Simulation summary

Calculations on the Ru-Ir-Ni compound Ru<sub>2</sub>IrNi (No. 25) (+1.5% uniaxial strain along [100]) with WC yield a density of states within about 0.2 eV of the Fermi level of 1.156 states/eV per atom and a mean Fermi velocity of 3.162 10⁵ m/s. With PET-OMAD-S (machine-learned potential), we obtain for Na<sub>3</sub>AsSe<sub>4</sub> (No. 217) (on the lattice of Na3PSe4) a bulk modulus of 25 GPa.